DFT results

compound & symmetry & system & theory & l = 1 component of the spin population in the atom's PAW sphere [electrons] \\
\hline
quartz (silica) & #154 & fluorine–carbon complex ($\mathrm{F_{i}}$–$\mathrm{C_{O}}$), charge 0, spin 1/2, about C1 symmetry, nucleus: O with 2 Si at 1.61 to 1.62 Å, 2.74 Å from the atom with the most spin & HSE & 0.009 \\
monoclinic HfO2 & P21/c & Fe on Hf's site, charge -1, spin 5/2, about C1 symmetry, nucleus: O with 3 Hf at 2.13 to 2.24 Å and 1 Fe at 2.17 Å, 2.17 Å from the atom with the most spin & HSE & 0.056 \\